First-principles data

## ruthenium monoaluminide (RuAl) (Pm-3m), ledge along [1-10] on the (110)-oriented surface, unreconstructed, one layer high, from the vicinal (3 3 -1) surface with terraces 8.9 Å wide, second lowest-energy edge termination in PBEsol at midway chemical potentials, whose least coordinated atom is Ru with 7 neighbours, with 0.5 fewer Al atoms per period than the crystal and its terraces would have, for the Al atom with 11 neighbours within 3.09 Å
PBEsol results
outward relaxation perpendicular to the vicinal surface relative to the bulk-terminated position: 0.00 Å
average change from bulk in the lengths of bonds to neighboring atoms: -0.1 %

## near-interface Si_C in SiO2/4H-SiC (polar faces), 3.0 Å into the 4H-SiC from interface 2, the C face, (000-1), of 4H-SiC against SiO2, at a site bonded to 4 Si
HSE06 results
remark: one site in one model; this method missed its lab check
Fermi-contact term A_iso for Si-29, atom of highest spin density, q = +1: -9.1 MHz

## scission of surface-bound CH2C(CH2)CO into surface-bound CH2CCH2 and CO on Ru(0001)
r2SCAN+rVV10//rev-vdW-DF2 results
remark: not checked against measurements
reaction energy for separately adsorbed reactants and products: -0.52 eV

## zircon-type hafnium(IV) silicate, B substitutional on Si, charge 0, spin 1/2, about Cs symmetry, nucleus: Hf with 8 O at 2.06 to 2.30 Å, 2.3 Å from the atom with the most spin
HSE06 results
net spin within the atom's Voronoi cell: -0.007 electrons
PAW-sphere p spin population of the atom: -0.001 electrons
atomic d spin population ρ_d (PAW sphere): -0.006 electrons

## a-Al2O3 on a-In3GaZn2O8, O atom (bonded to 3 Al at 1.77 to 1.97 Å; 2.8 Å from the defect's centre; 2.6 Å into the amorphous Al2O3 from the interface) at an O vacancy (charge 0; 4.2 Å into the amorphous Al2O3 from the interface) in a stack
HSE06 ΔSCF results
remark: atoms' shifts narrowly missed their lab check; one small model of the interface
O 1s chemical shift relative to the same atom in the absence of the defect: 1.24 eV

## O-enriched TiN(001)/monoclinic ZrO2(010)/TiN(001) heterostructure (O excess of 5.5 nm⁻²), O atom (bonded to 1 Al at 2.00 Å and 5 Ti at 2.23 to 2.38 Å; bonded to the added Al; in the electrode's outer plane) at Al on N's site (2.0 Å into the monoclinic ZrO2(010) from the electrode's outer plane) in a stack
r2SCAN ΔSCF results
remark: atoms' shifts narrowly missed their lab check; one small model of the interface; includes a wider rearrangement of the stack; atoms move off their sites
O 1s chemical shift relative to the same atom in the absence of the defect: 1.11 eV

## CHOH* → CH* + OH* on Si-terminated C54-TiSi2(111)
harmonic transition-state theory on optB88-vdW//rev-vdW-DF2 results
remark: the same calculation in rev-vdW-DF2 missed its lab check on barriers
log10(k_f/s⁻¹) at 200 °C: 10.2
log10(k_f/s⁻¹) at 300 °C: 10.7
log10(k_f/s⁻¹) at 400 °C: 11.1
log10 of the reverse rate constant in s⁻¹ at 300 °C, per site at unit coverages: -3.7

## amorphous indium gallium zinc oxide with an atomic ratio of In:Ga:Zn = 10:1:1, O atom (bonded to 3 In and 1 Zn; 3.91 Å from the defect) at an O vacancy (charge 0; the missing O was bonded to 4 In; nearest metals In at 2.0 Å, In at 2.0 Å, In at 2.5 Å, In at 3.0 Å and Zn at 3.4 Å)
LAK on r2SCAN geometries results
remark: such values missed their lab check; a learned potential made the glass; it may ionize in a larger cell
NQCC C_Q for ¹⁷O: -2.32 MHz

## gas-phase dissociative ionization e⁻ + ZrCl(OMe)3 → ZrCl(OMe)2⁺ + OCH3 + 2 e⁻
r2SCAN-D4//ωB97X-D3(BJ) results
remark: not checked against measurements
0 K thermochemical threshold energy: 11.10 eV

## free-standing (101) slab of polar orthorhombic (Pca21) Hf0.5Zr0.5O2 with 8 cation layers, polar axis c, Hf and Zr in alternate planes, in-plane lattice relaxed, with areas as cut, bare, faces named by its polarization as cut
HSE06 on r2SCAN+rVV10 geometries results
remark: not checked against measurements; the film left that phase as it relaxed, and what it became depends on the search
surface excess energy per unit area relative to the parent crystal, averaged over both sides: 1.046 J/m^2
energy measured from that of the bulk P21/c monoclinic structure: 366.9 meV per cation
E_vac(P+ face) − E_vac(P− face): 0.19 eV

## amorphous indium gallium zinc oxide with an atomic ratio of In:Ga:Zn = 1:1:2, O atom (neighbours Ga at 1.85 Å (which has 4 O), Zn at 1.96 Å (4 O), Zn at 2.06 Å (4 O), In at 2.27 Å (6 O); 2.86 Å from the defect) at an O vacancy (charge +2; the missing O was bonded to 1 In, 1 Ga and 2 Zn; nearest metals Zn at 2.4 Å, In at 2.4 Å, Zn at 2.6 Å, Ga at 2.8 Å and Ga at 3.6 Å), 1 eV broadening, energy scale calibrated to ZnO's measured peak
r2SCAN with half a core hole results
remark: not checked against measurements; a learned potential made the glass; includes a lasting rearrangement of the glass
O K-edge σ_abs at peak 1 of 5: 0.76 Mb
σ_abs at O K-edge peak 2 of 5: 1.02 Mb
photoabsorption cross-section σ at the 3rd of 5 O K-edge peaks: 1.04 Mb
photoabsorption cross-section σ at O K-edge peak 4 of 5: 0.62 Mb
photoabsorption cross-section σ at O K-edge peak 5 of 5: 0.42 Mb

## gas-phase reaction Ru(acac)3 + H2 → RuH(acac)2 + Hacac, acac: acetylacetonato
transition-state theory on r2SCAN-D4//PBE0-D3(BJ) results
remark: not checked against measurements; the saddle lies below the separated products; oxidative addition wasn't searched
log10 of the rate per molecule in s⁻¹ at a co-reactant partial pressure of 100 Pa and 200 °C: -6.9
log10 of the rate per molecule in s⁻¹ at a co-reactant partial pressure of 100 Pa and 300 °C: -5.0
log10 of the rate per molecule in s⁻¹ at a co-reactant partial pressure of 100 Pa and 400 °C: -3.6

## clean Si(001)-2×1, reaction SiH3CH3(g) → SiH3* + CH3* (dissociative adsorption; the two halves go to the two atoms of one dimer) at whichever two nearby dimer atoms give the lowest path (bare Si and bare Si), 2.36 nm² cell
transition-state theory on HSE06-D3(BJ)//r2SCAN+rVV10 results
remark: r2SCAN+rVV10 missed its lab check on barriers
log10 r (r in s⁻¹ per free site), from the gas phase at 1 Torr and 400 °C: -3.1
log10 r (r in s⁻¹ per free site), from the gas phase at 1 Torr and 600 °C: -2.0
log10 r (r in s⁻¹ per free site), from the gas phase at 1 Torr and 800 °C: -1.2
log10 r (r in s⁻¹ per free site), from the gas phase at 1 Torr and 1000 °C: -0.7
common logarithm of the rate constant in s⁻¹ for the adsorbed reactant to cross the barrier at 400 °C: 2.5
common logarithm of the rate constant in s⁻¹ for the adsorbed reactant to cross the barrier at 600 °C: 4.7

## SiH4 adsorbed on Si-terminated NiSi2(111)
r2SCAN+rVV10//rev-vdW-DF2 results
remark: the same calculation in rev-vdW-DF2 missed its lab check
energy of adsorption (negative = exothermic): -0.20 eV

## hydrogen–cesium neutral-atom pair in isolation, lowest electronic state found, the interaction energy over the bare nuclei's repulsion
scalar-relativistic r2SCAN results
remark: not checked against measurements
Coulomb screening factor for atoms 0.05 Å apart: 0.645
Coulomb screening factor for atoms 0.07 Å apart: 0.563
Coulomb screening factor for atoms 0.1 Å apart: 0.467
Coulomb screening factor for atoms 0.125 Å apart: 0.405
Coulomb screening factor for atoms 0.15 Å apart: 0.357
Coulomb screening factor for atoms 0.2 Å apart: 0.287

## reaction Mo((CH3)3CN)2(N(CH3)2)2(NH3)* → Mo((CH3)3CN)2(N(CH3)2)2* + NH3* on Mo/N-terminated β-Mo2N(001)
optB88-vdW//rev-vdW-DF2 results
remark: this method puts whole depositions too far uphill; the program warned about an electronic state
reaction energy for separately adsorbed reactants and products: -0.92 eV